Simulation summary

Calculations on cubic Ru$_2$CrSi (Fm-3m, cubic) with r2SCAN yield a formation energy of -0.5 eV/atom.